compound, space group, case, functional, remark, result
MgTi4InN2, "P-6m2, #187", -, PET-MAD-S 1.6 (machine-learned potential), -, volume per atom 14.5 Å3/atom
MgWO4, P21/c, -, r²SCAN, doubtful, harmonic mean of the directional hole effective masses 3.534 m₀
Ga5AlN6, Cmmm, -, r²SCAN, -, density ρ 6.916 g/cc; average nearest-neighbor distance ⟨d_NN⟩ 2.081 angstrom; lattice parameter along the a axis 4.189 angstrom; lattice parameter b 12.58 angstrom; lattice parameter c 4.188 angstrom; average distance from the Ga site to its 6 nearest neighbors 2.098 angstrom
Ag2ZnSiS4, I-42m, -, vdW-DF2, without LO-TO splitting, top zone-centre optical mode 451 cm-1
Mg2H2O3, "P-3m1, #164", -3% uniaxial strain along [11-20], r2SCAN+D3(BJ)-ATM, -, volume per atom 8.2 Å3/atom
TiTe, "Pnma, #62", -, PBEsol, -, density of states N(E) averaged over approximately E_F ± 0.4 eV 0.736 states/eV per atom; largest normal-mode wavenumber at the simulation cell's Brillouin-zone center 258.6 cm-1
SrCuNiP2, "I-4m2, #119", -, HSE12s+SOC, -, calculated E_g 0.00 eV
BaAgSbSe3, "P2_1/m, #11", -, r2SCAN+SOC, doubtful: it includes the strain energy of another functional's geometry, E_form -0.94 eV atom⁻¹